Computed values

formula & system & functional & remark & result \\
\hline
hydrogen-terminated Ge(001)-2×1 surface & neutral Al atom on Ge's site, 1.28 nm² cell & r2SCAN+rVV10 & this method missed its lab check & surface-layer segregation energy, referenced to the ninth layer, negative if favourable 0.08 eV; E$_{seg}$(9→2), negative = favourable 0.09 eV; segregation energy to the 3rd atomic layer from the 9th, between the dimer rows (negative = energetically favored) -0.20 eV; segregation energy to the 3rd atomic layer from the 9th, under a dimer row (negative = energetically favored) 0.32 eV; E$_{seg}$, 9th → 4th layer, between dimer rows (negative if favorable) -0.05 eV; ΔE(9→4) under a dimer row, negative when favorable 0.20 eV \\
bare Si(001)-(2×1) surface, biaxial strain −1.5% & neutral Pb atom on Si's site, 2.29 nm² cell & r2SCAN+rVV10 & this method missed its lab check & surface-layer segregation energy, referenced to the ninth layer, negative if favourable -1.86 eV; E$_{seg}$(9→2), negative = favourable -0.55 eV; segregation energy to the 3rd atomic layer from the 9th, between the dimer rows (negative = energetically favored) -0.41 eV; segregation energy to the 3rd atomic layer from the 9th, under a dimer row (negative = energetically favored) -0.29 eV; E$_{seg}$, 9th → 4th layer, between dimer rows (negative if favorable) -0.33 eV; ΔE(9→4) under a dimer row, negative when favorable 0.06 eV \\
hydrogen-terminated Si(001)-2×1 surface with an in-plane strain of −3.0% & neutral N atom on Si's site, 2.22 nm² cell & HSE06-D3(BJ)//r2SCAN+rVV10 & r2SCAN+rVV10 missed its lab check; includes a rearrangement of the surface; its electronic state is in doubt & segregation energy from the ninth atomic layer to the top atomic layer (negative if favourable) -0.66 eV; layer-9-to-layer-4 segregation energy at an under-row site, negative for favourable segregation -0.25 eV \\